Computed values

amorphous In-Ga-Zn-O (In:Ga:Zn = 5:1:3), In atom (neighbours O at 2.03, 2.09, 2.12 and 2.39 Å; H at 1.80 Å; nearest metal Zn at 3.25 Å; 1.8 Å from the defect) at an O vacancy holding two H (charge 0; as two H on metals; the missing O was bonded to 2 In, 1 Ga and 1 Zn; nearest metals Zn at 2.1 Å, Ga at 2.1 Å, In at 2.2 Å, In at 2.3 Å and In at 3.4 Å) / LAK on r²SCAN geometries (remark: such values missed their lab check, which had only other elements; a learned potential made the glass) / ¹¹⁵In C_Q -160 MHz / η (EFG) 0.50
amorphous In-Ga-Zn-O (In:Ga:Zn = 2:3:1), In atom (bonded to 6 O; 3.86 Å from the defect) at interstitial H (charge +1; as a hydroxyl; nearest metals In at 2.5 Å, In at 2.6 Å, In at 2.8 Å, In at 2.9 Å and Ga at 3.1 Å) / HSE06 on r²SCAN geometries (remark: such values missed their lab check, which had only other elements; a learned potential made the glass) / ¹¹⁵In C_Q 237 MHz
amorphous ternary oxide containing indium and gallium in a mole ratio of 2 to 1, In atom (bonded to 7 O; to 6 O without the defect; 2.56 Å from the defect) at interstitial H (charge +1; as a hydroxyl; nearest metals In at 2.5 Å, In at 2.6 Å, Ga at 2.6 Å, In at 3.0 Å and In at 3.3 Å) / HSE06 on r²SCAN geometries (remark: such values missed their lab check, which had only other elements; a learned potential made the glass; the sign means little, as η is near 1) / ¹¹⁵In C_Q 255 MHz
amorphous ternary oxide containing indium and zinc in a mole ratio of 2 to 1, In atom (with a share of the trapped electrons; neighbours O at 2.12, 2.16, 2.24 and 2.26 Å; nearest metal In at 2.92 Å; 2.81 Å from the defect) at interstitial H (charge -1; as a hydroxyl; nearest metals Zn at 2.5 Å, Zn at 2.6 Å, Zn at 2.6 Å, In at 2.7 Å and In at 2.8 Å) / LAK on r²SCAN geometries (remark: such values missed their lab check, which had only other elements; a learned potential made the glass; it may ionize in a larger cell; metals trap two of the electrons, and in HSE06 such forms are almost never as stable as charge +1; the sign means little, as η is near 1) / ¹¹⁵In C_Q -229 MHz / η (EFG) 0.82
amorphous In-Ga-Zn-O (In:Ga:Zn = 10:1:1), In atom (bonded to 6 O; 3.56 Å from the defect) at an O vacancy holding two H (charge +2; as one H on metal and a hydroxyl; the missing O was bonded to 2 In and 1 Ga; nearest metals Ga at 1.8 Å, In at 2.0 Å, In at 2.3 Å, In at 3.2 Å and In at 3.5 Å) / HSE06 on r²SCAN geometries (remark: such values missed their lab check, which had only other elements; a learned potential made the glass) / ¹¹⁵In C_Q 166 MHz
amorphous In-Ga-Zn-O (In:Ga:Zn = 4:1:1), In atom (bonded to 6 O; 3.77 Å from the defect) at an O vacancy with one H 3.6 Å away (charge -1; as H on metal; the missing O was bonded to 2 In, 1 Ga and 1 Zn; the metals nearest to the vacant site are Zn at 1.8 Å, In at 1.8 Å, Zn at 2.5 Å, In at 2.7 Å and In at 3.5 Å) / HSE06 on r²SCAN geometries (remark: such values missed their lab check, which had only other elements; a learned potential made the glass; it may ionize in a larger cell; metals trap two of the electrons, and in HSE06 such forms are almost never as stable as charge +1) / ¹¹⁵In C_Q -175 MHz
amorphous ternary oxide containing indium and zinc in a mole ratio of 5 to 1, In atom (bonded to 6 O at 2.16 to 2.32 Å), non-defective cell, melt-quench realization 5 / LAK on r²SCAN geometries (remark: such values missed their lab check, which had only other elements; a learned potential made the glass; the sign means little, as η is near 1) / ¹¹⁵In C_Q -120 MHz
amorphous In-Ga-Zn-O (In:Ga:Zn = 2:1:2), In atom (bonded to 5 O; 3.96 Å from the defect) at an O vacancy (charge 0; the missing O was bonded to 1 Ga and 3 Zn; nearest metals Zn at 1.2 Å, Ga at 1.9 Å, Zn at 2.3 Å, Zn at 2.6 Å and Zn at 3.6 Å) / HSE06 on r²SCAN geometries (remark: such values missed their lab check, which had only other elements; a learned potential made the glass) / ¹¹⁵In C_Q -309 MHz